compound	case	functional	remark	result
W(CH2) adsorbed on Si-terminated tetragonal WSi2(112)	-	rev-vdW-DF2	-	shortest bond from adsorbate W to surface Si 2.50 Å; shortest bond from adsorbate W to surface W 3.07 Å; shortest bond from adsorbate C to surface Si 1.90 Å; W-C bond length within the adsorbate 2.14 Å; C-H bond length within the adsorbate 1.10 Å
WOCl4 on the bare (010) surface of orthorhombic NiSi (Pnma, b the shortest lattice parameter)	coverage 0.89 per nm², intact	rev-vdW-DF2	may include a relaxation of the slab itself; the thin slab distorts; the surface is metastable, as it has a lower form; at best metastable, as a reacted form is lower in r2SCAN+rVV10	shortest bond from adsorbate W to surface Si 2.55 Å